DFT results

At the r²SCAN+U level, radium uranium oxide (Ra2U2O7) in Cmcm, No. 63 shows a MFP above which phonons contribute half of κ_L at 600 K from the Boltzmann transport equation with r²SCAN+U of 13.6 nm and a Γ_4ph/Γ_total of heat-carrying phonons at 600 K (r2SCAN+U, BTE) of 11.0 %.